{"compound": "Si: silicon with 3 N added and 1 Si removed, in charge state +1, structure c8e9a5", "method": "PBEsol", "E − E_start [eV]": -1.31}